Computed values

Calculations on Mn2VTiS8 (space group P-1) with PET-OMat-S (machine-learned potential) (remark: doubtful: it includes the strain energy of another functional's geometry) yield a ΔH_mix relative to TiMnS4 (C2/m) and VMnS4 (C2/m) of 3.413 meV per atom.